r²SCAN predicts that LiRhF6 (R-3) has a density of states within about 0.4 eV of the Fermi level of 0.437 states/eV per atom, a spin polarisation near the Fermi level of -99.46 % and a largest spin moment on one atom of 1.204 μB.
PBEsol gives SrYAgSSe2 (Cmcm) a mean electron effective mass of 0.64 electron masses.
HSE06 gives the (100) surface of Cs2AgAuCl6 (I4/mmm) (14.4 Å film) a mean distance to the nearest neighbour of 2.591 Å, a distance between the film's outermost nuclei of 14.56 Å and a shortest distance between two atoms of 2.289 Å.
HSE06 predicts that a neutral missing palladium atom (v_Pd) (site 3 of 5) in ordered Zr0.25Ti0.75Pd3 (P4/mmm) (32-site supercell, all Δμ = 0 relative to the elemental phases) (remark: doubtful: it includes the strain energy of another functional's geometry) has a formation energy of 2.54 eV.
r2SCAN+D3(BJ)-ATM gives Te substituting for I in Ac3O4I (P4/mmm) (1 in 4) a calculated widest gap near the Fermi level of 3.233 eV and a calculated gap between filled and empty levels of 0.000 eV.
r2SCAN+D3(BJ)-ATM predicts that bromine replacing chlorine (Br_Cl) (site 2 of 2) in Rb4AuICl2 (P2/m) (site fraction 1/8) (remark: doubtful: it includes the strain energy of another functional's geometry) has a substitution energy of 0.25 eV.
PBEsol gives Mo4CoGaSe8 (F-43m) a volume of 19.7 Å³ per atom.
HSE06 gives Cs3Ag2Cl3Br2(100) surface (I4/mmm) (d_slab = 7.7 Å) a calculated band gap of 3.51 eV.